Computed values

rocksalt tantalum(IV) carbide (space group Fm3̄m) | SCAN | average DOS within approximately ±0.2 eV of the Fermi level: 0.301 states/eV per atom | average vF: 10.06 10⁵ m/s
Ru1 W3 (space group Pm3̄n) | DFT (PBEsol) | average DOS within approximately ±0.2 eV of the Fermi level: 1.032 states/eV per atom
Ru2Cl5Br (space group Amm2) | DFT (LDA) | average DOS within approximately ±0.2 eV of the Fermi level: 0.726 states/eV per atom
AgBiO3 (space group R-3), on the lattice of NaBiO3 | DFT (r2SCAN) (remark: doubtful) | average DOS within approximately ±0.2 eV of the Fermi level: 0.145 states/eV per atom
Au1 Ni1 Sn2 (space group P3̄m1) | DFT (PBE) | average DOS within approximately ±0.2 eV of the Fermi level: 0.464 states/eV per atom | average vF: 7.198 10⁵ m/s
Al2 Ge2 S5 (space group P3̄m1) | DFT (LDA) | average DOS within approximately ±0.2 eV of the Fermi level: 0.030 states/eV per atom
Ge2 Hf1 Si2 Ti3 (space group Pm) | DFT (PBE) | average DOS within approximately ±0.2 eV of the Fermi level: 0.312 states/eV per atom
Co4 Mo1 Zr1 (space group F4̄3m) | PBE+rVV10L | average DOS within approximately ±0.2 eV of the Fermi level: 1.663 states/eV per atom
YRe2SiC (space group Cmcm), -0.75% uniaxial strain along [100] | DFT (PBE) | average DOS within approximately ±0.2 eV of the Fermi level: 0.439 states/eV per atom
C4 Hf1 Zr3 (space group Pm3̄m), uniaxial [111] strain of +2% | LAK | average DOS within approximately ±0.2 eV of the Fermi level: 0.098 states/eV per atom
ReWS2Se2 (space group P3m1) | SCAN | average DOS within approximately ±0.2 eV of the Fermi level: 0.451 states/eV per atom
TiNbRu2 (space group Fm-3m), at 15 GPa | DFT (r2SCAN) (remark: doubtful) | average DOS within approximately ±0.2 eV of the Fermi level: 0.693 states/eV per atom
MgCu2 (space group Fd-3m), -1.5% biaxial strain in the (111) plane | DFT (PBE) | average DOS within approximately ±0.2 eV of the Fermi level: 0.407 states/eV per atom
Bi1 Ce1 Cl2 Se2 (space group P4mm) | LDA (VWN) | average DOS within approximately ±0.2 eV of the Fermi level: 1.566 states/eV per atom | electron spin polarization in an energy window around EF: 89.18 % | largest local spin magnetic moment μ_spin: 0.820 μB
As3 I3 P2 Ti2 (space group Cm) | DFT (LDA) | average DOS within approximately ±0.2 eV of the Fermi level: 0.402 states/eV per atom
TiTaN2 (space group P3m1), on the lattice of TiWN2 | DFT (LDA) | average DOS within approximately ±0.2 eV of the Fermi level: 0.661 states/eV per atom | average vF: 3.064 10⁵ m/s
L12 LuPt₃ (space group Pm3̄m) | DFT (PBEsol) | average DOS within approximately ±0.2 eV of the Fermi level: 0.663 states/eV per atom | average vF: 4.092 10⁵ m/s
Mg3SnSe2Te2 (space group Pmmm), +1.5% uniaxial strain along [001] | DFT (r2SCAN) | average DOS within approximately ±0.2 eV of the Fermi level: 0.044 states/eV per atom | E_strain: 1.507 meV/atom | axial stress under uniaxial loading (tensile positive): 1.274 GPa
NbB2 (space group P6/mmm), at 16 GPa | DFT (PBE) | average DOS within approximately ±0.2 eV of the Fermi level: 0.321 states/eV per atom | average vF: 8.557 10⁵ m/s
Co1 Si1 Ti1 (space group P6̄2m), (0001) in-plane biaxial strain of +1% | DFT (r2SCAN) | average DOS within approximately ±0.2 eV of the Fermi level: 0.701 states/eV per atom | E_strain: 2.623 meV/atom | average in-plane normal stress (+ tensile, − compressive): 3.185 GPa
N5 Nb1 Ti4 (space group R3̄m), +1.6% strain along [0001], no Poisson relaxation | DFT (r2SCAN) | average DOS within approximately ±0.2 eV of the Fermi level: 0.430 states/eV per atom | E_strain: 3.649 meV/atom | axial stress under uniaxial loading (tensile positive): 7.689 GPa
tungsten digermanide (space group I4/mmm), at 4.5 GPa | DFT (r2SCAN) | average DOS within approximately ±0.2 eV of the Fermi level: 0.192 states/eV per atom | average vF: 4.795 10⁵ m/s
trisilver arsenide (space group Pmm2), (001) in-plane biaxial strain of +2%, no out-of-plane cell relaxation | SCAN | average DOS within approximately ±0.2 eV of the Fermi level: 0.304 states/eV per atom | average vF: 7.425 10⁵ m/s
Cu1 Ge1 Mg2 (space group F4̄3m) | DFT (PBE) | average DOS within approximately ±0.2 eV of the Fermi level: 0.438 states/eV per atom | average vF: 9.135 10⁵ m/s
MoSiC2 (space group P3m1), +1.5% biaxial strain in the (0001) plane, other dimensions held | DFT (PBE) | average DOS within approximately ±0.2 eV of the Fermi level: 0.461 states/eV per atom | E_strain: 7.376 meV/atom | average in-plane normal stress (+ tensile, − compressive): 6.662 GPa
Cs1 Rb1 (space group P4/mmm) | optB86b-vdW | average DOS within approximately ±0.2 eV of the Fermi level: 1.019 states/eV per atom | average vF: 4.535 10⁵ m/s
N3 Nb1 Ta3 Zr2 (space group Cm), (001) in-plane biaxial strain of +1% | DFT (PBEsol) | average DOS within approximately ±0.2 eV of the Fermi level: 0.332 states/eV per atom | E_strain: 3.794 meV/atom | average in-plane normal stress (+ tensile, − compressive): 4.375 GPa
Al3 Ga3 Ni2 Pt2 (space group Pm), (001) in-plane biaxial strain of +3%, no out-of-plane cell relaxation | RPBE | average DOS within approximately ±0.2 eV of the Fermi level: 0.244 states/eV per atom | E_strain: 24.84 meV/atom | average in-plane normal stress (+ tensile, − compressive): 7.712 GPa
Al1 Co2 Ga1 (space group P4/mmm), (100) in-plane biaxial strain of +0.8% | DFT (PBE) | average DOS within approximately ±0.2 eV of the Fermi level: 0.542 states/eV per atom | average vF: 2.538 10⁵ m/s | E_strain: 1.068 meV/atom | average in-plane normal stress (+ tensile, − compressive): 1.941 GPa
Ag2 Cu5 Mn3 (space group P4/mmm) | DFT (PBEsol) | average DOS within approximately ±0.2 eV of the Fermi level: 0.596 states/eV per atom | electron spin polarization in an energy window around EF: -53.70 % | largest local spin magnetic moment μ_spin: 3.326 μB
Pt1 Si4 Zr1 (space group Amm2), at 12 GPa | DFT (r2SCAN) | average DOS within approximately ±0.2 eV of the Fermi level: 0.408 states/eV per atom
Ni3 Pd1 (space group Fm3̄m), at 12 GPa | DFT (PBE) | average DOS within approximately ±0.2 eV of the Fermi level: 1.474 states/eV per atom | average vF: 2.568 10⁵ m/s | electron spin polarization in an energy window around EF: -54.72 % | largest local spin magnetic moment μ_spin: 0.609 μB